Formula, Symmetry, Functional, Result
B2O6RbSb, "Cc, no. 9", DFT (r2SCAN), Rb 4p PDOS per atom integrated over occupied states 6.0; occupied Rb 4p band centre relative to the VBM -8.17 eV; Sb 5s PDOS per atom integrated over occupied states 0.7; occupied Sb 5s band centre relative to the VBM -8.83 eV; Sb 5p PDOS per atom integrated over occupied states 1.1; occupied Sb 5p band centre relative to the VBM -5.43 eV
Fe(CO3)(O2), P1, r2SCAN+U+rVV10, heat of formation -1.06 eV per atom
C3HAg2N3O3, "C2/c, no. 15", r2SCAN+rVV10, Ag 4d PDOS per atom integrated over occupied states 9.8; occupied Ag 4d band centre relative to the VBM -2.46 eV; C 2p PDOS per atom integrated over occupied states 1.6; occupied C 2p band centre relative to the VBM -7.24 eV; O 2p PDOS per atom integrated over occupied states 4.7; occupied O 2p band centre relative to the VBM -4.07 eV
intermetallic Hf2Pd3Cu4, "C2/m, no. 12", DFT (r2SCAN), 5d-projected local density of states at the Fermi level per eV per hafnium atom 0.52; 4d-projected local density of states at the Fermi level per eV per palladium atom 0.14; 3d-projected local density of states at the Fermi level per eV per copper atom 0.052
intermetallic ScPt3Al2, "P63/mmc, no. 194", DFT (r2SCAN), reflectance dip wavelength 510 nm; minimum reflectance of the dip 38 %
Sc2C (scandium carbide), "Cmcm, no. 63", DFT (r2SCAN), shortest Sc–C distance 2.21 Å
Nb6FeCo, Pm-3, DFT (r2SCAN), Nb 4d PDOS per atom integrated over occupied states 4.3; barycentre of the filled part of the Nb 4d band referenced to the Fermi energy -2.09 eV; Co 3d PDOS per atom integrated over occupied states 7.7; barycentre of the filled part of the Co 3d band referenced to the Fermi energy -2.25 eV; Fe 3d PDOS per atom integrated over occupied states 6.6; barycentre of the filled part of the Fe 3d band referenced to the Fermi energy -2.51 eV
intermetallic LiPdPt6, "Fm-3m, no. 225", DFT (r2SCAN), shortest Li–Pt distance 2.75 Å; shortest Pd–Pt distance 2.75 Å; minimum Pt–Pt interatomic distance 2.75 Å
MnHfO3 (manganese hafnium oxide), "R-3, no. 148", r2SCAN+U, calculated band gap Eg 3.89 eV
PdPtS2 (palladium platinum sulfide), "Pmna, no. 53", r2SCAN shifted to the HSE06 gap, refractive index in the long-wavelength limit 3.35; ion-clamped dielectric constant 11.2; index of refraction n for 589 nm light 4.07; double refraction at long wavelengths 0.719; Δn at 589 nm 1.485; direct-transition absorption onset at α = 1 × 10⁴ cm⁻¹ 1.43 eV
IrO7P2, "P-1, no. 2", r2SCAN shifted to the HSE06 gap, refractive index in the long-wavelength limit 2.08; ion-clamped dielectric constant 4.33; index of refraction n for 589 nm light 1.58; double refraction at long wavelengths 0.210; Δn at 589 nm 1.528; direct-transition absorption onset at α = 1 × 10⁴ cm⁻¹ 1.83 eV
InZrTe2 (indium zirconium telluride), "P-3m1, no. 164", r2SCAN+rVV10, real part of the dielectric constant at a wavelength of 633 nm 1.7; dielectric loss factor ε″ at 633 nm wavelength 10